{"compound": "Cu replacing Si at the coincidence heterointerface of CoSi(001) in the B20 structure and the Ti-terminated (111) face of TiN", "system": "most stable site, solute coverage 1 atom per 1.15 nm², 6:15 coincidence cell, 0° rotation, TiN strained 1.5% and -2.4%", "method": "r²SCAN", "remark": "an idealized interface, with no sites tried inside the TiN; r2SCAN probably overstates its magnetism; the host has moments that may be an artifact; the interface was relaxed in a higher electronic state", "shortest Cu-Si distance from the solute [Å]": 2.40, "shortest Cu-Co distance from the solute [Å]": 2.40, "shortest Cu-Ti distance from the solute [Å]": 2.69, "Bader charge of the Cu solute [e]": -0.25, "Hirshfeld magnetic moment of the Cu solute [μB]": 0.00, "Voronoi volume of the Cu solute [Å³]": 13.1}